Simulation summary

crystal, symmetry, system, theory, result
ordered Hf0.5Zr0.5O2, "Pc, No. 7", "nearest-neighbor N_O–Si_Hf pair, C1-symmetry defect of charge -1 at a 4-fold coordinated oxygen site, polar orthorhombic structure with alternating (001) layers of hafnium and zirconium", PBEsol at r2SCAN's lattice, mean separation of the defect's silicon atom from 2 neighbouring oxygen atoms 1.654 Å; N–Si bond length at the defect 1.686 Å
m-HfO2, -, "nearest-neighbor Si_Hf–V_Hf pair, q = -3, point group C1", DFT (r2SCAN), mean separation of the defect's silicon atom from 2 neighbouring oxygen atoms 1.582 Å; total spin magnetic moment 1 μB